DFT results

crystal; symmetry; method; volume [Å³/atom]
rhombohedral AgPd3Ca2; R-3m; HSE; 19.8
trigonal Al2Cd2Se3Te2; P-3m1; vdW-DF3-opt2; 27.4